{"compound": "cubic Mg6MnO8", "space_group": "No. 225", "system": "neutral native O interstitial (O(i)), 30-atom supercell, referenced to the pure elements", "method": "LDA", "remark": "doubtful: it includes the strain energy of another functional's geometry", "ΔEf [eV]": 1.64}
{"compound": "tetragonal Pt6PdSn", "space_group": "No. 123", "system": "neutral Sn-on-Pt antisite (Sn(Pt)) (next to 4 Pd and 8 Pt), 32-atom supercell, referenced to the pure elements", "method": "LDA", "remark": "doubtful: it includes the strain energy of another functional's geometry", "ΔEf [eV]": -1.51}
{"compound": "monoclinic FeCoP4", "space_group": "No. 10", "system": "neutral vacancy on the Co sublattice (V(Co)), 24-atom supercell, referenced to the pure elements", "method": "r2SCAN", "remark": "doubtful: it includes the strain energy of another functional's geometry", "ΔEf [eV]": 3.49}
{"compound": "triclinic Ge3SSeTe", "space_group": "No. 1", "system": "neutral interstitial Li atom (Li(i)), 36-atom supercell, referenced to the pure elements", "method": "optB88-vdW", "remark": "doubtful: it includes the strain energy of another functional's geometry", "ΔEf [eV]": 0.38}
{"compound": "monoclinic Cu4GaGe", "space_group": "No. 12", "system": "neutral Ga-on-Cu antisite (Ga(Cu)) (next to 7 Cu, 4 Ga and 1 Ge), 24-atom supercell, referenced to the pure elements", "method": "r2SCAN+D3(BJ)-ATM+SOC", "remark": "doubtful: it includes the strain energy of another functional's geometry", "ΔEf [eV]": 0.44}
{"compound": "Ir2Pt6GeSi7", "space_group": "Pm", "system": "neutral Pt interstitial, 32-atom cell, from the pure elements", "method": "LDA", "remark": "doubtful: it includes the strain energy of another functional's geometry", "ΔEf [eV]": 1.50}
{"compound": "rhombohedral AlCl3", "space_group": "No. 148", "system": "neutral vacancy on the Cl sublattice (V(Cl)), Al-rich case, periodic cell with 32 atoms", "method": "r2SCAN+rVV10", "ΔEf [eV]": 1.91}
{"compound": "trigonal NaSr2Ta3O9", "space_group": "No. 164", "system": "neutral Na-on-Ta antisite (Na(Ta)) (site 2 of 2), 30-atom supercell, referenced to the pure elements", "method": "SevenNet-0 (machine-learned potential)", "ΔEf [eV]": 0.16}
{"compound": "hexagonal La5Sb3Br", "space_group": "No. 193", "system": "neutral vacancy on the La sublattice (V(La)) (8-fold site), 36-atom supercell, referenced to the pure elements", "method": "PBEsol", "ΔEf [eV]": 1.79}
{"compound": "hexagonal Zr2In", "space_group": "No. 194", "system": "neutral vacancy on the Zr sublattice (V(Zr)) (14-fold site), Zr-rich case, periodic cell with 36 atoms", "method": "PBEsol", "ΔEf [eV]": 1.85}
{"compound": "trigonal Ta2W3MoN6", "space_group": "No. 156", "system": "neutral vacancy on the N sublattice (V(N)) (next to 4 W), 48-atom supercell, referenced to the pure elements", "method": "PET-OMAD-S (machine-learned potential)", "ΔEf [eV]": 1.24}
{"compound": "tetragonal Zr2InGa2", "space_group": "No. 127", "system": "neutral native Zr interstitial (Zr(i)), 30-atom supercell, referenced to the pure elements", "method": "PBEsol", "ΔEf [eV]": 0.26}